First-principles data

an O vacancy with 2 N in place of 2 O beside it near the interface of amorphous SiO2 on amorphous InGaZnO4, 2.2 Å into the amorphous InGaZnO4 from interface 1
functional: HSE06
remark: one site in one model; this method missed its lab check
isotropic N-14 hyperfine coupling of the atom with the most spin (charge state +2): 15.8 MHz

nitrogen on the oxygen site near the interface of a-HfO₂ on a-InGa₃Zn₂O₈, site with 2 Hf and 1 In neighbors in amorphous InGa₃Zn₂O₈, 0.1 Å away from interface 1
functional: HSE06
remark: one site in one model; this method missed its lab check
isotropic N-14 hyperfine coupling of the atom with the most spin (charge state +4): 31.5 MHz

O vacancy next to 2 substitutional N on 2 neighboring O sites, near the interface of amorphous Al₂O₃ on amorphous InGa₃Zn₂O₈, in the amorphous InGa₃Zn₂O₈, 0.3 Å away from interface 1
functional: HSE06
remark: one site in one model; involves a charge at which two N have bonded as N2 or its anion; this method missed its lab check
isotropic N-14 hyperfine coupling of the atom with the most spin (charge state +5): 14.6 MHz

N on O's site near the interface of SiO2 on the polar faces of 4H-SiC, 0.9 Å into the amorphous SiO2 from interface 1, the Si face, (0001), of 4H-SiC against SiO2, at a site bonded to 2 Si
functional: HSE06
remark: one site in one model; this method missed its lab check
isotropic N-14 hyperfine coupling of the atom with the most spin (charge state 0): 23.7 MHz

N dangling bond (backed by two Si) with added H near the interface of Si₃N₄ on the polar faces of Al₀.₂₅Ga₀.₇₅N, amorphous Si₃N₄ on Al₀.₂₅Ga₀.₇₅N(0001) (metal polarity), interface 1, 2.8 Å into the Si₃N₄
functional: HSE06
remark: one site in one model; this method missed its lab check
isotropic N-14 hyperfine coupling of the atom with the most spin (charge state +1): 28.2 MHz

Ga vacancy near the interface between SiO₂ and GaN(1-100), depth 6.3 Å in GaN from interface 1, 4 N nearest neighbours
functional: HSE06
remark: one site in one model; this method missed its lab check
isotropic N-14 hyperfine coupling of the atom with the most spin (charge state -1): 19.1 MHz

N on O's site near the interface of SiO2 on Si(001), 2-coordinated site (all Si) in amorphous SiO₂, 5.5 Å away from interface 2
functional: HSE06
remark: one site in one model; this method missed its lab check
isotropic N-14 hyperfine coupling of the atom with the most spin (charge state 0): 21.4 MHz

oxygen-vacancy–nitrogen complex near the interface of o-HfO₂(100) grown on a-SiO₂, 0.3 Å from interface 1, on the orthorhombic HfO₂ side
functional: HSE06
remark: one site in one model; the defect moves or rebonds away from this site; this method missed its lab check
isotropic N-14 hyperfine coupling of the atom with the most spin (charge state +4): 31.8 MHz